How well do first-principles methods describe Na2Se2 (P-62m)?

Formation energy
- calculated, HSE: -0.916 eV/atom
- calculated, PET-MAD-S 1.6 (machine-learned potential): -0.982 eV/atom
- calculated, GGA-PBEsol: -0.797 eV/atom
- calculated, r2SCAN+rVV10: -0.968 eV/atom
- calculated, r²SCAN: -0.979 eV/atom
- expt.: -194.2 kJ/mol for NaSe, or -1.006 eV/atom (formation enthalpy)